Within optB88-vdW//rev-vdW-DF2, the reaction Si3H8* → SiH3SiH2* + SiH3* on Co/Si-terminated CoSi(100) precovered with 3.2 Me-amd per nm² (1.56 nm² cell, Me-amd: N,N'-dimethylacetamidinate) (remark: not checked against measurements; it may split as it lands; the layer has a lower arrangement that the search missed) is found to have a reaction energy (each species adsorbed separately) of -0.42 eV. Within rev-vdW-DF2, the decomposition of surface-bound CH3N(CH2)NH to surface-bound CH3N(CH)NH and hydrogen adatom on Pt(111) (remark: not checked against measurements) is found to have a reaction energy (each species adsorbed separately) of -0.05 eV. Within rev-vdW-DF2, the reaction Cu(hfac)(vtms)* + H* → Cu(vtms)* + Hhfac* on Cu(111) (Hhfac: hexafluoroacetylacetone (enol), hfac: hexafluoroacetylacetonate, vtms: vinyltrimethylsilane, SiC5H12) (remark: this method puts whole depositions too far uphill) is found to have a reaction energy (each species adsorbed separately) of 0.40 eV. Within r²SCAN+rVV10, the reaction Mg-O + NH3 → Mg-NH2 + H-O of one molecule with one Mg-O bond in CaMgSi2O6 in the amorphous state (at one 1.97 Å Mg–O bond chosen for a low-energy product, with the attacked Mg bonded to 4 O and the leaving O bonded to 1 Si and 2 Mg at 112° and 125° to the bond) (remark: this method missed its lab check on reaction energies; a learned potential made the glass; other bonds change too; the search is unsure in glasses with a metal; the attacked bond doesn't fully break) is found to have a reaction energy (from the free gas and the empty glass, negative if favourable) of 0.18 eV. Within HSE06-D3(BJ)//r²SCAN+rVV10, the etch step (*Si)GeH3 + *Ge-H → *Si + *Ge + GeH4(g) (GeH4 leaving, with a neighbour's H; once the site has reacted with 2 H2) on Si0.5Ge0.5(100)-(2×1), with one H on each dimer atom (at the Ge that starts bonded to H at 1.53, H at 1.53, H at 1.54 and Si at 2.40 Å, whose 2.40 Å bond breaks, 1.22 nm² cell) (remark: not checked against measurements; may include the relief of strain in an etched pit; one random arrangement of the alloy) is found to have a reaction energy (to the adsorbed products, before desorption) of 1.26 eV. Within rev-vdW-DF2, CH3CH2OH* → CH3CH2O* + H* on Ir(111) at a MeCp precoverage of 1.9 nm⁻² (1.61 nm² of surface per periodic cell) (remark: not checked against measurements) is found to have a reaction energy (each species adsorbed separately) of 0.11 eV. The reaction Si-O + HCl → Si-Cl + H-O of one molecule with one Si-O bond in densified SiO2 glass (representative scissile bond of 1.62 Å, attacked Si center 4-fold coordinated by O, departing O 2-fold by Si with a bond angle of 137°) was studied in r²SCAN on r²SCAN+rVV10 geometries (remark: the same calculation in r2SCAN+rVV10 missed its lab check on reaction energies; the glass is a bond-switching model), where its reaction energy (from the free gas and the empty glass, negative if favourable) equals 2.25 eV. SiH3Cl* dissociation to SiH3* + Cl* on the (110) face of Si-terminated Mo3Si carrying 3.7 PF3 per nm² (1.35 nm² of surface per periodic cell) was studied in RPBE//rev-vdW-DF2 (remark: not checked against measurements; the layer rearranges into a higher form than its reference, and a lower one may exist), where its reaction energy (each species adsorbed separately) equals 0.05 eV. Within r²SCAN+rVV10//rev-vdW-DF2, the reaction Ni(CH2CHCH)(Cp)* → Ni(Cp)* + CH2CHCH* on Al-terminated Ni2Al3(10-11) (remark: this method puts whole depositions too far uphill) is found to have a reaction energy (each species adsorbed separately) of -1.22 eV. the reaction Cu(Cp)* + H* → Cu* + CpH* on Al/Cu-terminated η2-CuAl(001) (axes b < c < a) was studied in optB88-vdW//rev-vdW-DF2 (remark: this method puts whole depositions too far uphill), where its reaction energy (each species adsorbed separately) equals -0.23 eV. Within HSE06-D3(BJ)//r²SCAN+rVV10, the reaction O-H* + TiCl4 → O-TiCl3* + HCl (first ligand exchange) on AlN(10-10) slab whose top Al atoms each carry one OH and whose top N atoms each carry one H (calculated in a cell of 0.93 square nanometers) (remark: not checked against measurements; other bonds change too) is found to have a reaction energy (from the separated reactants to the separated products) of -1.05 eV, a reaction energy (from the separated reactants to the adsorbed products, before desorption) of -1.43 eV and a desorption energy of the gaseous product of 0.39 eV. Within r²SCAN+rVV10//rev-vdW-DF2, the reaction RhCl(PF3)2* → Rh(PF3)2* + Cl* on Rh(100) (remark: this method puts whole depositions too far uphill; a bond is so stretched that an adsorbate may be little more than its pieces; a ligand is bound by another atom than usual) is found to have a reaction energy (each species adsorbed separately) of -0.57 eV. Within optB88-vdW//rev-vdW-DF2, *Co(CH2CHCH2) → *Co + *CH2CHCH2 on CoSi2(110), Co/Si-terminated (remark: this method puts whole depositions too far uphill) is found to have a reaction energy (each species adsorbed separately) of -0.37 eV. the surface reaction SiF3N(CH3)2* → N(CH3)2* + SiF3* on tetragonal MoSi2(110) (Mo/Si termination) was studied in optB88-vdW//rev-vdW-DF2 (remark: not checked against measurements), where its reaction energy (each species adsorbed separately) equals -0.47 eV. Within rev-vdW-DF2//r²SCAN+rVV10, the reaction H2 → H* + H* (dissociative adsorption) on bare monoclinic WO3(001) (1.08 nm² cell) (remark: not checked against measurements; charge probably enters the slab's conduction band, so it's sensitive to the k-mesh and method) is found to have a reaction energy (from the separated reactants to the product, at the best site found) of -0.41 eV. Within r²SCAN+rVV10//rev-vdW-DF2, the reaction cyclo[C(CH3)CH2CH2CH2CH]* → cyclo[C(CH3)CH2CH2CHCH]* + H* on Al-terminated D023-ZrAl3(110) (remark: not checked against measurements) is found to have a reaction energy (each species adsorbed separately) of 0.01 eV.